First-principles data

r²SCAN gives K3NiOTe (P21, #4) an average volume per atom of 30 A^3/atom.

r²SCAN+rVV10 gives BrInO3Pb2 (P2221, #17) a magnetic moment of 0.0 Bohr magnetons per atom.

r²SCAN predicts that Mg2MnN3 (Cmc21, #36) has a mass density of 3.45 g/cm^3, an E_hull (compound itself excluded from the hull) of 107 meV atom⁻¹ and a cohesive energy of 4.22 eV per atom.

r²SCAN+U gives F2Mn2O (Cc, #9) a maximum magnetic moment on an individual atom of 4.10 μB, a magnetization of 0.00 T and a lowest energy among non-FM spin configurations, referenced to FM of -61.6 meV per magnetic atom.

r²SCAN predicts that Br2InTl (Pmma, #51) has a mass density of 5.93 g/cm^3, an E_hull (compound itself excluded from the hull) of 7 meV atom⁻¹ and a cohesive energy of 2.65 eV per atom.

GGA-PBE predicts that BaPd2Sb2 (I4/mmm, #139) has a magnetic moment of 0.0 Bohr magnetons per atom.

HSE06 predicts that AuI7Rb2 (I4/mmm, #139) has a calculated smallest direct band-gap energy Eg,dir of 1.22 eV.

r²SCAN gives Sr2TaNbO6 (P4/mcc) an average volume per atom of 13 A^3/atom.

r²SCAN gives ThZrFe4 (F-43m) a heat of formation of 0.0 eV per atom.

r²SCAN gives FeNi2Si2 (P-3m1, #164) a mass density of 6.31 g/cm^3, a cohesive energy of 4.93 eV per atom and a density of states at the Fermi level of 0.432 per eV per atom.

r²SCAN+rVV10 gives MoO(PO4) (P4/n) a magnetic moment of 0.0 Bohr magnetons per atom.

r²SCAN gives CdF6InRb (Ima2, #46) an average volume per atom of 20 A^3/atom.

r²SCAN+rVV10 predicts that In2MgPo4 (I-4, #82) has a calculated energy gap of 0.7 eV.

a fit to the RPA's screening (on r²SCAN's bands) predicts that CaCl3Tl (Pnma, #62) has a screening parameter μ of 1.23 Å⁻¹.

r²SCAN predicts that AlCo2FeMn4 (P4/nmm, #129) has a magnetic moment of 0.0 Bohr magnetons per atom.

r²SCAN predicts that Co4H (I4/mmm, #139) has a calculated energy gap of 0.0 eV.